DFT results

loss of one H atom from adsorbed BH3 to the Mo(110) surface, leaving BH2* and H*, at a boron precoverage of 23.2 atoms per nm², 1.12 nm² cell | harmonic transition-state theory on r2SCAN+rVV10//rev-vdW-DF2 (remark: the same calculation in rev-vdW-DF2 missed its lab check on clean surfaces' barriers) | log10 of the forward rate constant in s⁻¹ (200 °C) 12.3 | log10 of the forward rate constant in s⁻¹ (300 °C) 12.5 | log10 of the forward rate constant in s⁻¹ (400 °C) 12.6 | log10 of the reaction probability per collision from the gas (300 °C) 0.0
decomposition of adsorbed Ru(C2H5)Cl3 to adsorbed RuCl3 and adsorbed C2H5 on the Ru(0001) surface | harmonic transition-state theory on RPBE//rev-vdW-DF2 (remark: further bonds break past the saddle) | log10 of the forward rate constant in s⁻¹ (200 °C) 5.2 | log10 of the forward rate constant in s⁻¹ (300 °C) 6.5 | log10 of the forward rate constant in s⁻¹ (400 °C) 7.5 | log10 of the backward rate constant in s⁻¹ (300 °C, per site at unit coverages) 7.7
elementary step cyclo[CH(O)CHCHCHCH]* → cyclo[CCH(O)CHCHCH]* + H* on the Rh(211) surface | harmonic transition-state theory on RPBE//rev-vdW-DF2 | log10 of the forward rate constant in s⁻¹ (200 °C) 1.1 | log10 of the forward rate constant in s⁻¹ (300 °C) 3.2 | log10 of the forward rate constant in s⁻¹ (400 °C) 4.6 | log10 of the backward rate constant in s⁻¹ (300 °C, per site at unit coverages) 7.6